Computed values

Compound & Space group & System & Theory & Remark & Result & lab value \\
\hline
tetragonal Rb$_{2}$PoI$_{6}$ & #87 & - & DFT-HSE06 & without LO-TO splitting & highest zone-center phonon frequency 137 cm-1 & - \\
orthorhombic Tl$_{2}$PdCl$_{3}$Br & #38 & - & DFT-r2SCAN & - & static dielectric constant 11.7 & - \\
rhombohedral Y$_{2}$RuCo$_{3}$ & #166 & in the Sc$_{2}$RuCo$_{3}$ lattice & DFT-HSE06 & - & density of states within about 0.2 eV of the Fermi level 0.305 states/eV per atom; spin polarisation near the Fermi level -18.47 %; largest spin moment on one atom 1.945 μB & - \\
trigonal Pb$_{2}$CdI$_{6}$ & #162 & biaxial ε$_{∥}$ = -2.25%, (0001) plane & rVV10 & - & volume 40.1 Å³/atom & - \\
3R-MoSSe & R3m & -0.75% biaxial strain in the (0001) plane & GFN1-xTB (tight binding) & doubtful: it relaxed to a cell whose proportions differ from the given one's by over 8% & energy relative to the unstrained cell 1.129 meV/atom; mean in-plane stress, positive in tension -1.306 GPa & - \\
monoclinic InGa$_{3}$AsSb$_{3}$ & #8 & pressurized to 1.5 GPa & DFT-r2SCAN & - & volume 22.8 Å³/atom & - \\
In3NO3 & R-3m & - & DFT-r2SCAN & without LO-TO splitting & highest zone-center phonon frequency 680 cm-1 & - \\
WPt3 & Pm-3m & - & DFT-PBEsol & doubtful & phonon-limited resistivity at 300 K 47.2 μΩ cm & - \\
MgNiSb & F-43m & on the lattice of InNiSb & WC & - & density of states within about 0.2 eV of the Fermi level 0.542 states/eV per atom; mean Fermi velocity 6.176 10⁵ m/s; largest spin moment on one atom 0.000 μB & - \\
Sc2Te3 & P21/m & - & DFT-r2SCAN & - & formation energy -1.44 eV/atom & - \\
rhombohedral Be$_{3}$CdSeTe$_{3}$ & #160 & in the Be$_{3}$ZnSeTe$_{3}$ lattice & DFT-r2SCAN & - & mean distance to the nearest neighbour 2.369 Å; mean distance from the Cd site to its 4 nearest neighbours 2.696 Å & - \\
monoclinic Ba$_{2}$Cu$_{2}$Cd$_{2}$S$_{5}$ & #12 & +2% strain applied along the [001] axis & DFT-PBEsol & - & energy relative to the unstrained cell 1.481 meV/atom; uniaxial stress, positive in tension 0.998 GPa & - \\
cubic Ti$_{3}$SnH & #221 & - & DFT-HSE06 & - & density of states within about 0.2 eV of the Fermi level 0.664 states/eV per atom & - \\
TaNi3Al2 & P4/mmm & on the lattice of TaIr3Al2 & DFT-PBEsol & - & density of states within about 0.2 eV of the Fermi level 0.822 states/eV per atom; Drude plasma energy (mean over directions) 5.789 eV; Drude plasma energy (in the basal plane) 6.125 eV; Drude plasma energy (along c) 5.048 eV; resistivity times mean free path, ρλ (mean over directions) 7.215 10⁻¹⁶ Ω m²; resistivity times mean free path, ρλ (in the basal plane) 6.322 10⁻¹⁶ Ω m² & - \\
tetragonal RuPt$_{2}$AuAl$_{2}$ & #115 & - & DFT-HSE06 & - & computed band gap 0.00 eV & - \\
Sc3AsSe3Te3 & R3m & - & r2SCAN+D3(BJ) & - & volume 26.4 Å³/atom & - \\
K2NaLiTeSe & I212121 & - & DFT-PBEsol & without LO-TO splitting & highest zone-center phonon frequency 290 cm-1 & - \\
cubic perovskite BaMoO$_{3}$ & - & - & WC & - & formation energy -2.50 eV/atom & formation enthalpy = -289 kcal/mol, or -2.506 eV/atom (298 K) \\
rhombohedral CsCu$_{2}$BiCl$_{6}$ & #148 & - & EV93 & - & mean electron effective mass 0.83 m_e & - \\
orthorhombic SrMn$_{2}$NAs & #63 & in the CaMn$_{2}$NAs lattice & DFT-r2SCAN & - & computed band gap 0.61 eV & - \\
CuAu-type NbIr & - & biaxial ε$_{∥}$ = +0.8%, (110) plane & DFT-PBEsol & without LO-TO splitting & highest zone-center phonon frequency 204 cm-1 & - \\
hexagonal BaO & #176 & - & DFT-r2SCAN & - & computed band gap 1.59 eV & BaO (Fm-3m): band gap = 4.2 eV (single crystal) \\
trigonal HfZr$_{2}$SiC$_{4}$ & #156 & biaxial ε$_{∥}$ = -1.5%, (11$\bar{2}$0) plane & DFT-r2SCAN & without LO-TO splitting & highest zone-center phonon frequency 785 cm-1 & - \\
L12 TaAl$_{3}$ & - & - & DFT-r2SCAN & - & density of states within about 0.2 eV of the Fermi level 0.500 states/eV per atom; mean Fermi velocity 6.062 10⁵ m/s; shear modulus (Hill average) 72.65 GPa; Young's modulus (Hill average) 185.3 GPa; elastic constant C11 198.9 GPa; elastic constant C12 107.1 GPa & - \\